First-principles data

With r2SCAN, we obtain for Sr2RhIrO6 (C2/m) an elastic constant C44 of 69.0 GPa, an elastic constant C55 of 77.4 GPa, an elastic constant C66 of 89.8 GPa, an elastic constant C15 of 2.8 GPa, an elastic constant C25 of 3.1 GPa and an elastic constant C35 of 1.7 GPa. With r2SCAN, we obtain for MgMn2Pd5 (I4/mmm) an elastic constant C11 of 196 GPa, an elastic constant C12 of 90.2 GPa, an elastic constant C13 of 129 GPa, an elastic constant C33 of 174 GPa, an elastic constant C44 of 84.0 GPa and an elastic constant C66 of 61.9 GPa. Calculations on VW4Mo3 (Immm) with r2SCAN yield an elastic constant C11 of 460 GPa, an elastic constant C12 of 223 GPa, an elastic constant C13 of 179 GPa, an elastic constant C22 of 458 GPa, an elastic constant C23 of 178 GPa and an elastic constant C33 of 511 GPa. With r2SCAN, we obtain for Sr2Fe2Ge2C (C2/m) an elastic constant C46 of 5.6 GPa.